Computed values

At the HSE06+D3(BJ) level, Nb2Re2S5Te3 (space group #156) ((0001) plane strained biaxially by +1%) shows a density of states within about 0.4 eV of the Fermi level of 0.481 states/eV per atom. At the TM level, W2TiMoTe8 (space group #25) shows a density of states within about 0.4 eV of the Fermi level of 0.461 states/eV per atom. According to PET-OMAD-S (machine-learned potential), Ag2HgSiS3Te (space group #8) ((010) plane strained biaxially by -2%) has an energy relative to the unstrained cell of 4.752 meV/atom and a mean in-plane stress, positive in tension of -1.584 GPa. At the PBEsol level, Pb4Cd2Se3Te3 (space group Cm) (remark: doubtful: the gap is so narrow that the bands may be inverted) shows a hole mass (harmonic mean over directions) of 0.197 m_e. At the mTASK level, SrSnO3 (strontium tin oxide) (space group #74) (remark: doubtful) shows a hole mass (harmonic mean over directions) of 1.614 m_e. At the PBEsol level, CoPtAg2Al4 (space group #99) shows an energy of formation of -0.41 eV/atom. According to PET-OMat-S (machine-learned potential), Ba2Mg4Ni2ZnCd (space group #99) has a lowest optical phonon at the zone centre (negative if imaginary) of 27.23 cm⁻¹. At the MACE-MPA-0 (machine-learned potential) level, Sn3Ge2Si7 (space group P3m1) (+2% biaxial strain in the (11-20) plane, other dimensions held) shows an energy relative to the unstrained cell of 9.638 meV/atom and a mean in-plane stress, positive in tension of 2.990 GPa.